DFT results

Cu5Au3 (space group Cmmm, #65), -1.2% (001) biaxial strain by EAM (force field) (remark: without LO-TO splitting) => top zone-centre optical mode 230 cm^-1
TiZrTe4 (space group P2/m, #10), +3.6% shear, axes [010] and [100] by r²SCAN+D3(BJ) (remark: without LO-TO splitting) => top zone-centre optical mode 250 cm^-1
Ru2HfB2 (space group I4/mmm, #139), at 12 GPa by r²SCAN => atomic volume 11.5 A^3/atom
ZnCd5S3Se3 (space group R3, #146) by r²SCAN => harmonic mean of the directional hole effective masses 0.343 m0
Li2BaHfO4 (space group I-42m) by PBEsol+U => Debye temperature derived from elastic moduli 309.1 K
HgAg2GeS4 (space group I-42m, #121), -3% (001) biaxial strain by mBEEF => atomic volume 23.0 A^3/atom
RhRuBaP2 (space group I-4m2, #119) by SevenNet-l3i5 (machine-learned potential) => compression modulus 83 GPa
AgIn2AsSe2 (space group I-4m2) by HSE12s => calculated Eg (direct) 0.665 eV
Zn4SSeTe2 (space group P3m1, #156) by Stillinger-Weber (force field) => atomic volume 24.9 A^3/atom
TiP (titanium monophosphide) (space group P-6m2, #187) by LDA (VWN) => DOS near EF (about ±0.2 eV) 1.379 states/eV per atom, average Fermi velocity 2.077 10⁵ m/s, spin polarisation in the vicinity of the Fermi level -0.74 %, largest local spin magnetic moment μ_spin 0.193 μB
AuPtCaSr (space group F-43m, #216) by DFT-LDA => calculated bandgap energy 0.00 eV
SrNiAuGa (space group R3m) by GGA-PBEsol => Debye temperature derived from elastic moduli 222.6 K
SnTi4GeAs2Te4 (space group I-42m, #121) by HSE06+D3(BJ) => atomic volume 18.9 A^3/atom
YBiF6 (space group Fm-3m, #225) by r²SCAN+D3(BJ)-ATM => calculated bandgap energy 6.04 eV
AlB3P2As2 (space group P3m1, #156), -2% (0001) biaxial strain by r²SCAN => atomic volume 14.1 A^3/atom
Ga2Cd3MgCa6 (space group I4mm, #107) by HSE03 => DOS near EF (about ±0.4 eV) 0.522 states/eV per atom